DFT results

We ran r2SCAN on r2SCAN+rVV10 geometries on a surface Mo atom (bonded to H and 10 Mo, and to Si of the adsorbate; level with the adsorbate-free surface's top heavy atom; one of 2 alike) beside reacted SiH4 (split into SiH (on Mo) and 3 × H (on Mo)) on clean Mo(110) (coverage 0.89 per nm²) (remark: other products may be lower) and found that its Bader charge on Mo in the ground state is 0.10 e, its Q_Bader of Mo (final state, incl. core-hole charge) is -0.39 e and its initial-state Mo 3d5/2 CLS range over like atoms (max − min) is 0.19 eV.
We ran CCSD(T)//ωB97X-D3(BJ) on the vapor-phase oxidative addition (OA) step RhCl(CO) + SiH2Cl2 → Rh(SiH2Cl)Cl2(CO) (remark: the same calculation in ωB97M-V missed its lab check on activation energies; a lower saddle may exist; its basis overbinds saddles with such heavy atoms, so the barrier is probably too low) and found that its relative enthalpy ΔH of the singlet TS in step 1 of 2 at 298 K (separated reactants as zero) is -46.5 kJ mol⁻¹.
We ran GGA-PBEsol on As on O's site in bixbyite In2O3 (Ia-3) (charge +1, As relaxed off the site) and found that its d(As–In) for the 3rd closest In neighboring As or its starting site is 2.59 Å, its radial force constant for the 3rd shortest As–In contact (counting In atoms neighbouring As or its unrelaxed site) is 6.7 eV/Å², its As–In distance (4th nearest In among the neighbors of As and of its original site) is 3.23 Å and its longitudinal spring constant between arsenic and its 4th nearest indium atom among the neighbors of its relaxed and initial positions is 0.6 eV/Å².
We ran r2SCAN ΔSCF on a N–Cl defect pair (N_C–Cl_C) in 4H-SiC (4H polytype, charge 0, on the C site with 4 Si at 1.88 to 1.90 Å, atom: Si with 1 N at 1.78 Å, 2 C at 1.88 Å and 1 Si at 2.33 Å, 1.8 Å from the defect) (remark: such values missed their lab check; the frozen core may make Si's shifts 10 to 20% too large) and found that its Si 2p XPS chemical shift vs. the equivalent site in the defect-free crystal is -0.13 eV, its Si 2p core-level binding energy shift relative to the average over Si sites in the perfect crystal is -0.15 eV, its initial-state term of ΔEB(Si 2p) (defective minus perfect crystal, same site) is 0.05 eV and its screening contribution to the Si 2p binding-energy shift with respect to the corresponding site in the pristine crystal is -0.18 eV.
We ran rev-vdW-DF2 on O3 adsorbed on Rh(111) precovered with 6.0 O per nm² (1.01 nm² cell) (remark: an adsorbed state may be short-lived; it may split as it lands) and found that its shortest adsorbate-to-substrate O–Rh bond distance is 1.96 Å and its longest oxygen-oxygen bond length in the adsorbate is 1.41 Å.
When an N vacancy near the interface of Si3N4 on the polar faces of GaN (1.5 Å into the amorphous Si3N4 from interface 1, the Ga face, (0001), of GaN against Si3N4, total charge +2, reaction: H in the N vacancy → the vacancy + H on a nearby anion) is calculated with HISS (remark: one path at one site in one model; not checked against measurements), the activation energy of the forward reaction is 1.65 eV, the back-reaction barrier, Eb,rev is 2.53 eV and the total-energy change from initial to final state is -0.88 eV.
When the reaction [CHO2]* + MoCl5 → Cl* + [CHO2]MoCl4* at a full inhibitor layer of HCOOH (bound by HCOOH + OH* → CHO2* + H2O; 4.5 per nm²), less one molecule per cell, on a-Al2O3 with a surface OH coverage of 7.2 per nm² (1.11 nm² cell) is calculated with optB88-vdW//r2SCAN+rVV10 (remark: not checked against measurements; one patch of a glass that a learned potential made; the slab has a lower form), the ETS − E(separated reactants) is -0.12 eV and the activation energy from the adsorbed state is 1.45 eV.
We ran r2SCAN+rVV10 on a gain peak (mostly the N-C stretch of CH2 bonded to C and N) in the infrared difference spectrum (after less before, reacting groups only, field normal to the surface, 20 cm-1 line width) of the step N-H* + Hf(NEtMe)4 → N-Hf(NEtMe)3* + HNEtMe on NH2-terminated α-cristobalite SiO2(101) (4.9 NH2/nm²) (1.6 nm² cell) (remark: not checked against measurements; one of several forms of this termination; the product may have lower forms) and found that its IR intensity increase ΔI per cell, as one line of the same peak height is 37 km/mol.
When tin-doped Si3Ge (P-4m2) with [Sn_Si] = 1.5×10²¹ cm⁻³ (4.17% of that sublattice) (ordered alloy, periodic array of neutral dopants, site beside 2 Si and 2 Ge, at the undoped r2SCAN lattice, site symmetry mm2, no spin-orbit coupling) is calculated with LAK on r2SCAN geometries (remark: not checked against measurements; another form is close in energy, and other methods may prefer it), the free carriers per dopant in the host bands is 0.00.
When an O atom (bonded to 2 Ga and 1 Zn at 1.85 to 1.95 Å) in a-InGaZnO4 model prepared by cooling at 270 K/ps (defect-free, quenched sample 1) is calculated with LAK on r2SCAN geometries (remark: such values missed their lab check; a learned potential made the glass), the ¹⁷O C_Q is 5.37 MHz.
When the abstraction reaction TiCl3 + H → TiCl2 + HCl in the gas phase is calculated with collision-limit rate theory on r2SCAN-D4//ωB97X-D3(BJ) (remark: not checked against measurements; no saddle was found, and the real rate may be far lower; one step's saddle wasn't found in DFT), the base-10 logarithm of an upper limit to the limiting high-pressure rate constant k∞ in cm³ molecule⁻¹ s⁻¹ at 100 °C is -11.5, the base-10 logarithm of an upper limit to the limiting high-pressure rate constant k∞ in cm³ molecule⁻¹ s⁻¹ at 200 °C is -10.7, the base-10 logarithm of an upper limit to the limiting high-pressure rate constant k∞ in cm³ molecule⁻¹ s⁻¹ at 300 °C is -10.2 and the base-10 logarithm of an upper limit to the limiting high-pressure rate constant k∞ in cm³ molecule⁻¹ s⁻¹ at 400 °C is -9.8.
We ran CCSD(T)//ωB97X-D3(BJ) on the electron-impact fragmentation of InBr3(CO) gas into the anion InBr3⁻ and the cation CO⁺ (remark: not checked against measurements) and found that its 0 K thermochemical threshold energy is 11.87 eV.
We ran r2SCAN ΔSCF on a Zn atom (with a share of the trapped electrons; neighbours O at 1.97, 2.02 and 2.19 Å; nearest metal Ga at 2.55 Å; 1.58 Å from the defect) at an O vacancy (charge 0; the missing O was bonded to 1 In, 1 Ga and 1 Zn; nearest metals Ga at 1.5 Å, Zn at 1.6 Å, In at 2.2 Å, Zn at 3.3 Å and Zn at 3.4 Å) in amorphous In-Ga-Zn oxide (In:Ga:Zn = 2:1:2) (remark: not checked against measurements; a learned potential made the glass) and found that its Zn 2p core-level shift (CLS) from the mean Zn binding energy in the pristine film is 0.26 eV.
We ran rev-vdW-DF2 on germanium substituting for a single rhodium atom 0.5 Å beneath the silicon-terminated (011) surface of RhSi in the MnP structure (axes b < a < c, Ge relaxes off the site) (remark: this method missed its lab check on pure metals; metastable, as the impurity lies lower away from the site) and found that its substitution energy of Ge for Rh relative to bulk Ge and bulk Rh is 1.50 eV.
When a Zn atom (bonded to 4 O; to 5 O without the defect; 3.18 Å from the defect) at an O vacancy holding two H (charge +2; as one H on metal and a hydroxyl; the missing O was bonded to 2 In and 1 Zn; nearest metals In at 1.9 Å, Zn at 2.3 Å, In at 2.6 Å, Ga at 2.9 Å and Ga at 3.3 Å) in amorphous In-Ga-Zn-O (In:Ga:Zn = 3:2:1) is calculated with r²SCAN (remark: not checked against measurements; a learned potential made the glass; without the cell's charged background, about 0.2 eV higher per unit of positive charge; with the core hole its sign may differ), the Zn 1s BE shift (initial state only) vs. mean Zn BE of the defect-free film is -0.31 eV and the initial-state chemical shift of the Zn 1s XPS binding energy from the same atom's defect-free value is 0.42 eV.
When SiBr3 on a C54 TiSi2(131) surface terminated by both Si and Ti atoms (indexed with a < b < c) is calculated with rev-vdW-DF2 (remark: some starts fell apart, so it may be short-lived), the adsorbate net charge from Bader charge analysis is -0.80 e, the Δφ on adsorption at 1.11 nm² per adsorbate is 0.48 eV and the highest harmonic vibrational frequency of the adsorbate is 398 cm-1.